Calculated properties

[r2SCAN-L] monoclinic MgZnSb2O7 (C2): mean atomic volume = 13.7 Å^3/atom
[PBEsol] SrCd2TeO6 (R-3): mean atomic volume = 13.9 Å^3/atom